{"formula": "alpha-Al2O3", "case": "V_O–H_i pair, charge 0, spin 1/2, about C1 symmetry, nucleus: Al with 5 O at 1.85 to 2.07 Å, 2.72 Å from the atom with the most spin", "xc": "DFT-HSE06", "remark": "this charge is never the stable one", "²⁷Al quadrupolar coupling constant [MHz]": 4.52, "electric field gradient asymmetry parameter": 0.40, "spin density integrated over the atom's Voronoi cell [electrons]": 0.149, "Ns↑ − Ns↓ in the atom's PAW sphere [electrons]": 0.034, "PAW-sphere p spin population of the atom [electrons]": 0.037, "d-projected spin magnetization within the atom's PAW sphere [electrons]": 0.014}
{"formula": "AlN", "case": "As_Al defect, charge +1, spin 1/2, about Cs symmetry, nucleus: Al with 4 N at 1.88 to 1.90 Å, 7.71 Å from the atom with the most spin, mean of 2 alike", "xc": "r2SCAN on HSE06 geometries", "remark": "this charge is never the stable one", "²⁷Al quadrupolar coupling constant [MHz]": 1.73, "spin density integrated over the atom's Voronoi cell [electrons]": 0.002}